DFT results

## Rb$_{2}$K$_{6}$Hg$_{3}$O (C2/m, No. 12)
DFT-r2SCAN results
absolute value of the nuclear quadrupole coupling constant of oxygen: 0.086 MHz
max. NQR freq. (O): 0.024 MHz

## CaMgPb (Pnma, No. 62)
DFT-r2SCAN results
absolute value of the nuclear quadrupole coupling constant of magnesium: 2.01 MHz
max. NQR freq. (Mg): 0.572 MHz
lead electric field gradient (V$_{zz}$): 18.3 ×10²¹ V/m²
Pb quadrupolar asymmetry parameter η$_{Q}$: 0.15

## C$_{28}$H$_{40}$B$_{2}$N$_{8}$Ni (P-1, No. 2)
r2SCAN+rVV10 results
absolute value of the nuclear quadrupole coupling constant of boron: 1.96 MHz
max. NQR freq. (B): 1.09 MHz

## LiSr$_{3}$BiO$_{6}$ (C2/c, No. 15)
DFT-r2SCAN results
absolute value of the nuclear quadrupole coupling constant of bismuth: 18.7 MHz
max. NQR freq. (Bi): 3.02 MHz

## ordered Hf$_{0.5}$Ti$_{0.5}$Rh (Cmcm, No. 63)
DFT-r2SCAN results
absolute value of the nuclear quadrupole coupling constant of titanium: 4.91 MHz
max. NQR freq. (Ti): 1.05 MHz
rhodium electric field gradient (V$_{zz}$): 2.43 ×10²¹ V/m²
Rh quadrupolar asymmetry parameter η$_{Q}$: 0.71

## ScRuSn (P4/nmm, No. 129)
DFT-r2SCAN results
absolute value of the nuclear quadrupole coupling constant of ruthenium: 42.0 MHz
max. NQR freq. (Ru): 12.6 MHz
tin electric field gradient (V$_{zz}$): -4.52 ×10²¹ V/m²
Sn quadrupolar asymmetry parameter η$_{Q}$: 0.00

## Ba$_{2}$CaGa$_{2}$P$_{4}$ (C2/m, No. 12)
r2SCAN+rVV10 results
absolute value of the nuclear quadrupole coupling constant of calcium: 4.21 MHz
max. NQR freq. (Ca): 0.903 MHz
gallium electric field gradient (V$_{zz}$): -5.60 ×10²¹ V/m²
Ga quadrupolar asymmetry parameter η$_{Q}$: 0.53
absolute value of the nuclear quadrupole coupling constant of gallium: 23.2 MHz
max. NQR freq. (Ga): 12.1 MHz

## Nb2GaC (R-3m)
DFT-r2SCAN results
absolute value of the nuclear quadrupole coupling constant of gallium: 64.1 MHz
max. NQR freq. (Ga): 32.0 MHz
carbon electric field gradient (V$_{zz}$): 0.15 ×10²¹ V/m²
C quadrupolar asymmetry parameter η$_{Q}$: 0.00